Simulation summary

cubic BAs [F-43m], interstitial iron, each chemical potential set to the energy per atom of the pure element by rev-vdW-DF2 with HSE06 band edges (remark: a lower state may be missing; not checked against measurements) → energy of defect formation with the Fermi level at the gap centre 3.11 eV, preferred defect charge q with the electron chemical potential at mid-gap 0.00 e
gaseous ReOF4, name: tetrafluorooxorhenium by binary-encounter-Bethe (BEB) theory on Hartree-Fock orbitals with an ωB97M-V threshold (remark: not checked against measurements; Hartree-Fock's electronic state may differ from DFT's) → total electron ionization cross section at 100 eV 8.05 Å², total electron ionization cross section at 200 eV 7.64 Å², total electron ionization cross section at 500 eV 5.17 Å², total electron ionization cross section at 1000 eV 3.33 Å²